Computed values

Calculations on C₁₀H₆Cd₂Cl₄CuN₄O₄ (space group C2/c, no. 15) with HSE06 yield a calculated energy gap of 3.27 eV.